Simulation summary

formula  space group  theory  remark  formation energy per atom [eV per atom]
ZrPtGa  P6̄2m  PET-OMAD-S (machine-learned potential)  -  -1.01
Sc2TiZn6  P6/mmm  optB88-vdW  doubtful: it includes the strain energy of another functional's geometry  -0.34